DFT results

[r2SCAN+rVV10] free-standing HfO2 slab (parent phase: polar orthorhombic Pca21, orientation: (111), cation layers: 8), polar axis along c, in-plane lattice parameters relaxed, areas refer to the as-cut cell, clean surfaces (remark: not checked against measurements): relative energy of the parent bulk polymorph, referenced to bulk monoclinic P21/c = 44.8 meV per cation, vacuum-level shift on going from the negatively to the positively polarised face = -3.83 eV
[r2SCAN on r2SCAN+rVV10 geometries] free-standing ZrO2 slab (parent phase: tetragonal P42/nmc, orientation: (110), cation layers: 6), hkl in the 3.6 × 3.6 × 5.2 Å cell setting, 2 NH3/26 Å² adsorbed on each face (remark: not checked against measurements): relative energy of the parent bulk polymorph, referenced to bulk monoclinic P21/c = 79.8 meV per cation